Calculated properties

## amorphous InGaZnO4, O atom (bonded to 2 In and 2 Zn; 3.17 Å from the defect) at an O vacancy holding two H (charge 0; as two H on metals; the missing O was bonded to 3 In and 1 Zn; nearest metals Zn at 1.9 Å, In at 2.2 Å, In at 2.2 Å, In at 2.3 Å and Zn at 3.0 Å)
HSE06 on r2SCAN geometries results
remark: such values missed their lab check; a learned potential made the glass
C_Q(¹⁷O): -2.94 MHz

## SiO2 (amorphous), reaction Si-O + HBr → Si-Br + H-O of one molecule with one Si-O bond, TS structure for a 1.6 Å scissile bond chosen as representative, where the attacked silicon has 4 O ligands and the leaving oxygen binds 2 Si at 165° to the bond
r2SCAN+rVV10 results
remark: a learned potential made the glass; the attacked bond doesn't fully break
wavenumber of the imaginary mode with the remaining glass immobilised: 263 cm^-1
separation between the Si under attack and the departing O: 1.84 Å
distance between the attacked Si and the Br of the molecule: 2.62 Å
distance of the transferred hydrogen atom from the molecule's bromine atom: 2.83 Å
d(O_leaving–H_transferred): 0.98 Å